Computed values

| Compound | Space group | Functional | net magnetic moment μ [μ_B/atom] |
|---|---|---|---|
| cubic BiIn2Na | #225 | r2SCAN | 0.00 |
| YbRhIn5 | P4/mmm | r2SCAN | 0.00 |
| NaB3O5 | C2 | r²SCAN+rVV10 | 0.00 |
| rhombohedral AgInTe2 | #166 | r2SCAN | 0.00 |
| orthorhombic CsNaO | #31 | r²SCAN+rVV10 | 0.00 |
| SbIF2 | Cm | rev-vdW-DF2 | 0.00 |
| tetragonal B2BeIrOs | #129 | r2SCAN | 0.00 |
| tetragonal HISr | #129 | r2SCAN | 0.00 |
| WSi | P213 | r2SCAN | 0.00 |
| KCu8Se2 | Cmmm | r2SCAN | 0.00 |
| cubic K2O6ReSc | #225 | r2SCAN | 0.00 |
| tetragonal AsBr5Cl4 | #82 | rev-vdW-DF2 | 0.00 |
| YAu2Al | P63/mmc | PBE | 0.00 |
| trigonal BeRh2Si2 | #164 | r2SCAN | 0.00 |
| tetragonal Cl6Cs2MnSn | #123 | r²SCAN+rVV10 | 0.00 |
| rhombohedral CrHP2 | #166 | r²SCAN+rVV10 | 0.00 |